Calculations on an O atom (bonded to 2 In and 2 Zn; 3.32 Å from the defect) at interstitial H (charge +1; as a hydroxyl; nearest metals Zn at 2.5 Å, Zn at 2.5 Å, In at 2.8 Å, In at 2.8 Å and Ga at 2.9 Å) in amorphous InGaZnO4 of low density (5.24 g/cm³) with LAK on r2SCAN geometries (remark: such values missed their lab check; a learned potential made the glass; includes a lasting rearrangement of the glass) yield a nuclear quadrupole coupling constant C_Q of ¹⁷O of 3.60 MHz.